TlGdOSe [P4/nmm] was studied in r2SCAN+rVV10 shifted to the HSE06 gap, where its ordinary index n$_o$ at 589 nm (E ⊥ c) equals 3.79 and its n$_c$(589 nm) equals 3.34.
Nb2W3Mo [Imma] was studied in r²SCAN, where its niobium 4d occupation number per atom equals 4.3, its occupied Nb 4d band center relative to the Fermi level equals -2.34 eV, its tungsten 5d occupation number per atom equals 4.9, its occupied W 5d band center relative to the Fermi level equals -2.34 eV, its molybdenum 4d occupation number per atom equals 5.2 and its occupied Mo 4d band center relative to the Fermi level equals -2.65 eV.